Simulation summary

surface reaction SiH4_ads → SiH3_ads + H_ads on Ru(0001) with 11.8 × 10¹⁴ cm⁻² of preadsorbed Si, in-plane cell area 1.02 nm² by r2SCAN+rVV10//rev-vdW-DF2 (remark: the same calculation in rev-vdW-DF2 missed its lab check on clean surfaces' barriers; an adsorbed state may be short-lived; the layer has a lower arrangement that the search missed) → activation barrier from the adsorbed reactant 0.15 eV